Computed values

[r2SCAN+rVV10] slab model of the monoclinic HfO₂ (001) surface (P21/c, free-standing, 6 cation layers), 2 HCl adsorbed on each surface per 26 Å² cell (remark: not checked against measurements): average bond length of 4-fold coordinated surface O = 2.21 angstrom, ⟨q_Bader⟩ of surface O_4c = -1.36 e, mean d(M–OH) for surface OH bonded to 2 cations = 2.06 angstrom, average Bader charge on surface OH groups coordinated to 2 metal atoms = -0.64 e
[r2SCAN+rVV10] a free-standing (111) film of 5 cation layers cut from monoclinic (P21/c) Hf0.5Zr0.5O2, Hf and Zr in alternate planes, with 2 × (O replaced by 2 F) on each face per 49 Å² cell (remark: not checked against measurements): ⟨M–O⟩ bond length of 4-coordinated O at the higher-vacuum-level termination = 2.19 angstrom, avg. O Bader charge (bound to 4 cations, higher-E_vac face) = -1.35 e
[r2SCAN+rVV10] T-phase (P42/nmc) ZrO₂ (001) film with 8 layers of metal ions and vacuum on both sides, indexed with a = 3.6 Å, b = 3.6 Å, c = 5.2 Å, coverage of 2 H₂O per 26 Å² on each surface (remark: not checked against measurements; it may have no barrier to the lower form; only metastable): average bond length of 4-fold coordinated surface O = 2.22 angstrom, ⟨q_Bader⟩ of surface O_4c = -1.34 e, mean d(M–OH) for surface OH bonded to 2 cations = 2.22 angstrom, average Bader charge on surface OH groups coordinated to 2 metal atoms = -0.68 e